Calculations on In$_2$IrBa (space group Cmcm) with r2SCAN meta-GGA yield a density of 8.81 g/cm³, an energy above competing phases of -5 meV/atom, a cohesive energy of 3.99 eV/atom and a states at Fermi level of 0.48 per eV per atom. With r2SCAN meta-GGA, we obtain for Ti$_2$Ba$_3$O$_6$ (space group I4/mmm) a density of 5.80 g/cm³, an energy above competing phases of 49 meV/atom, a cohesive energy of 6.04 eV/atom and a states at Fermi level of 0.29 per eV per atom.